Computed values

| Formula | Space group | Theory | Enthalpy of formation [eV per atom] |
|---|---|---|---|
| Np1 O6 Pu1 Sr2 | P21/c | r²SCAN+U | -3.4 |
| YHfRh2 | P4/mmm | r2SCAN meta-GGA | -0.9 |
| Na1 O9 Pu2 Rb3 | P-3m1 | r2SCAN meta-GGA | -2.3 |
| La3Ir2Ge4 | C2/m | r2SCAN meta-GGA | -0.9 |